Calculated properties

HSE06 with spin-orbit coupling run on Bi6Hg2Mg4Ba3 (C2/m) finished: E_g (HSE06+SOC) = 0.00 eV, signed inversion gap at the HSE06 level (positive if normal, negative if inverted) = -0.19 eV
HSE06 with spin-orbit coupling run on Sb2Po2Se (P-3m1) finished: E_g (HSE06+SOC) = 0.00 eV, signed inversion gap at the HSE06 level (positive if normal, negative if inverted) = -0.81 eV
HSE06 with spin-orbit coupling run on Ba4Bi2Te (I-42d) finished: E_g (HSE06+SOC) = 0.99 eV, signed inversion gap at the HSE06 level (positive if normal, negative if inverted) = 0.99 eV
HSE06 with spin-orbit coupling run on OsTcTaGe (F-43m) finished: E_g (HSE06+SOC) = 0.00 eV, signed inversion gap at the HSE06 level (positive if normal, negative if inverted) = -0.17 eV
HSE06 with spin-orbit coupling run on SnZnSb2 (Pmma) finished: E_g (HSE06+SOC) = 0.00 eV, signed inversion gap at the HSE06 level (positive if normal, negative if inverted) = -0.48 eV
HSE06 with spin-orbit coupling run on CdSb4Te4 (P-3m1) finished: E_g (HSE06+SOC) = 0.11 eV, signed inversion gap at the HSE06 level (positive if normal, negative if inverted) = -0.38 eV
HSE06 with spin-orbit coupling run on Au2CaBaAs2 (Pnnm) finished: E_g (HSE06+SOC) = 0.00 eV, signed inversion gap at the HSE06 level (positive if normal, negative if inverted) = -0.59 eV
HSE06 with spin-orbit coupling run on In3AlBi4 (P-43m) finished: E_g (HSE06+SOC) = 0.00 eV, signed inversion gap at the HSE06 level (positive if normal, negative if inverted) = -1.66 eV
HSE06 with spin-orbit coupling run on SnCa3 (Pm-3m) finished: E_g (HSE06+SOC) = 0.00 eV, signed inversion gap at the HSE06 level (positive if normal, negative if inverted) = -0.46 eV
HSE06 with spin-orbit coupling run on Bi2Po2S (R-3m) finished: E_g (HSE06+SOC) = 0.00 eV
HSE06 with spin-orbit coupling run on Pb2Mg3Na2 (Ibam) finished: E_g (HSE06+SOC) = 0.00 eV, signed inversion gap at the HSE06 level (positive if normal, negative if inverted) = -0.58 eV
HSE06 with spin-orbit coupling run on Sn2In2BaSb2 (R-3m) finished: E_g (HSE06+SOC) = 0.15 eV, signed inversion gap at the HSE06 level (positive if normal, negative if inverted) = -0.34 eV